Calculated properties

When an O atom (bonded to 1 In and 2 Ga; 2.92 Å from the defect) at an O vacancy holding one H (charge +1; as H on metal; the missing O was bonded to 2 In and 1 Ga; nearest metals Ga at 1.9 Å, In at 2.3 Å, In at 2.6 Å, Zn at 2.8 Å and In at 3.1 Å) in a-InGaZnO₄ (cooling rate 270 K/ps) is calculated with r2SCAN (remark: such values missed their lab check; a learned potential made the glass), the NQCC C_Q for ¹⁷O is 4.55 MHz and the electric-field-gradient (EFG) asymmetry η is 0.59.